DFT results

[r²SCAN] Si2N2O on Si(001), Si dangling bond (backed by three Si, a centre of the Pb family) near the interface, 0.8 Å into the Si from interface 1, total charge 0, reaction: Si• + NH3 → Si-NH2 + H (remark: one path at one site in one model; the released atom ends up bonded, not free; the bonds that change differ from those named; not checked against measurements): TS energy referenced to the separated reactants, neutral dangling bond and gas-phase NH₃ = 1.33 eV